First-principles data

- alpha-LiH2N, shear strain of +2.25% between the [001] and [110] directions: LDA average electron effective mass 0.54 m0
- Sn3N4 (I-43d): PBE+rVV10L (remark: doubtful: the gap is so narrow that the bands may be inverted) average electron effective mass 0.12 m0
- Li2TaNbO6 (C2, monoclinic), (100) in-plane biaxial strain of -1%: LDA average electron effective mass 1.47 m0
- MoSSe (P-6m2), +3% uniaxial strain along [11-20]: GFN1-xTB (tight binding) (remark: doubtful: it relaxed to a cell whose proportions differ from the given one's by over 8%) average electron effective mass 0.81 m0